Simulation summary

bare NiAl(110), surface Al atom (bonded to 6 Ni and 4 Al, and to Br of the adsorbate; 0.1 Å above the adsorbate-free surface's top heavy atom; one of 4 alike) beside intact adsorbed TiBr4, coverage 1.08 per nm²
functional: r2SCAN on r2SCAN+rVV10 geometries
Al Bader charge (ground state): 1.69 e
Bader atomic charge q(Al) in the core-hole final state, hole charge counted: 0.16 e

amorphous Al2O3 with 7.2 OH per nm², surface Al atom (bonded to 3 O, and to S of the adsorbate; 1.7 Å below the adsorbate-free surface's top heavy atom) beside reacted atomic S (turned into HOS (with OH from the slab, on Al)), coverage 0.90 per nm²
functional: r2SCAN on r2SCAN+rVV10 geometries
remark: one small patch, and a learned potential made the glass; the surface is metastable, as it has a lower form; other products may be lower
Al Bader charge (ground state): 2.43 e
Bader atomic charge q(Al) in the core-hole final state, hole charge counted: 2.68 e

bare RuAl(110), surface Al atom (bonded to 6 Ru and 3 Al, and to 2 C of the adsorbate; 0.1 Å below the adsorbate-free surface's top heavy atom) beside intact adsorbed (benzene)(1,3-cyclohexadiene)ruthenium, coverage 1.00 per nm²
functional: r2SCAN on r2SCAN+rVV10 geometries
remark: partly dissociated, with a bond stretched by over 18%; at best metastable, as a reacted form is lower
Al Bader charge (ground state): 1.97 e
Bader atomic charge q(Al) in the core-hole final state, hole charge counted: 0.66 e

Al single atom on pristine 1T-phase HfSe2 monolayer, free-standing, relaxed adsorption geometry
functional: r2SCAN+rVV10
atoms-in-molecules (AIM) charge on Al: 0.95 e
closest Al–Se distance: 2.69 angstrom

ZnGaInO4 in P2/m, vacant O site complexed with Al on the Ga site (Va_O–Al_Ga), Ga and Zn ordered in rows, charge +2, on the O site with 1 Ga at 1.94 Å and 3 In at 2.21 to 2.23 Å, atom: Al with 4 O at 1.73 to 1.81 Å, part of the defect
functional: DFT (r2SCAN)
net Bader charge on Al in the ground state: 2.47 e

wurtzite AlN in P63mc, O on N's site next to O on N's site, charge -2
functional: DFT (r2SCAN)
remark: leaves out electrons in basins with no nucleus
net Bader charge of one aluminum atom located 1.7 Å from the centre of the defect: 1.97 e
net Bader charge of one aluminum atom located 2.0 Å from the centre of the defect: 2.45 e
net Bader charge of one aluminum atom located 2.2 Å from the centre of the defect: 2.28 e
net Bader charge of one aluminum atom located 2.4 Å from the centre of the defect: 2.42 e
net Bader charge of one aluminum atom located 2.6 Å from the centre of the defect: 1.33 e
net Bader charge of one nitrogen atom located 2.7 Å from the centre of the defect: -2.38 e

bare Al(111), surface Al atom (bonded to 9 Al, and to Ga of the adsorbate; 0.1 Å above the adsorbate-free surface's top heavy atom; one of 2 alike) beside reacted GaMe3 (split into C2H6Ga (on Al) and CH3 (on Al)), coverage 0.91 per nm²
functional: r2SCAN on r2SCAN+rVV10 geometries
remark: other products may be lower
Al Bader charge (ground state): 0.22 e
Bader atomic charge q(Al) in the core-hole final state, hole charge counted: -1.26 e
spread of initial-state Al 2p3/2 binding-energy shifts over like sites (maximum minus minimum): 0.14 eV

an extra Al atom in amorphous sp²-bonded BN, charge +1, mean over cells
functional: DFT (r2SCAN)
remark: the glass is a bond-switching model
Bader charge on the aluminum (Al) atom before migration: 2.42 e
M_tot (initial state of migration): 0 μ_B
minimum Al–neighbour separation at the beginning of the migration path: 1.83 angstrom
glass strain energy at the initial minimum of the migration path: 2.69 eV

one Al atom on free-standing monolayer 1H-WSe2 with two neighbouring Se vacancies in the upper face, where it lands from below
functional: r2SCAN+rVV10
atoms-in-molecules (AIM) charge on Al: 0.90 e
Al magnetic moment (Hirshfeld): 0.01 μ_B
total spin moment of the cell: 1 μ_B
closest Al–Se distance: 2.67 angstrom

TiN(001)/a-Al2O3/TiN(001) stack with 5.2 extra O atoms per nm², Al atom (bonded to 4 O at 1.76 to 1.87 Å; bonded to the added O; 3.2 Å into the amorphous Al2O3 from the electrode's outer plane) at interstitial O (2.1 Å into the amorphous Al2O3 from the electrode's outer plane) in a stack
functional: DFT (r2SCAN)
remark: one small model of the interface; the stack has a lower, rebuilt form; includes a wider rearrangement of the stack; atoms move off their sites
Al Bader charge (ground state): 2.58 e
electron gain Δn at the core-hole site (bands within ~1 eV of EF): 0.00

Al dissolved interstitially in low-k organosilicate glass (SiCOH) with two CH3 groups for every three Si, charge state 0, ground-state site in each structural model, averaged over models
functional: DFT (r2SCAN)
remark: the glass is a bond-switching model
atoms-in-molecules (AIM) charge on Al: 2.10 e
total spin moment of the cell: 1 μ_B

interstitially incorporated Al in amorphous CaMgSi2O6, charge state +3, ground-state site in each structural model, averaged over models
functional: DFT (r2SCAN)
remark: a learned potential made the glass
atoms-in-molecules (AIM) charge on Al: 2.59 e
total spin moment of the cell: 0 μ_B

BP in F-43m, aluminum on a boron site at a coherent twin boundary (CTB) on (111), rotational twin, defect charge q = 0
functional: r2SCAN (VASP)
Bader charge on Al at the site closest to the fault plane: 2.2 e
closest aluminum–phosphorus contact at the position nearest the plane of the fault: 2.208 angstrom
Al off-site displacement (site nearest the fault plane): 0.01 angstrom
Q_Bader(Al), far from the fault: 2.2 e
smallest aluminum–phosphorus separation well away from the fault: 2.206 angstrom
distance of the Al atom from its ideal site in the bulk-like region far from the fault: 0.00 angstrom

gaseous triisopropoxoaluminium (Al(OiPr)3), Al atom (bonded to 3 O), isolated molecule
functional: r2SCAN on r2SCAN+rVV10 geometries
Al Bader charge (ground state): 2.44 e
Bader atomic charge q(Al) in the core-hole final state, hole charge counted: 2.81 e

B3 AlAs, H interstitial (H_i), charge +1, atom: Al with 1 H at 1.84 Å and 3 As at 2.40 Å, 1.8 Å from the defect
functional: DFT (r2SCAN)
net Bader charge on Al in the ground state: 1.97 e
Al Bader charge variation ΔQ with respect to the perfect lattice: -0.02 e

TaC in Fm-3m, Al hopping between interstitial positions
functional: DFT (r2SCAN)
Bader charge on Al at the saddle point: 2.30 e
μ(Al) at the transition state: 0.0 μ_B
relaxation volume ΔV_rel at the transition state: 21.0 Å3
minimum Al-C distance at the transition state: 1.82 angstrom
minimum Al-Ta distance at the transition state: 2.18 angstrom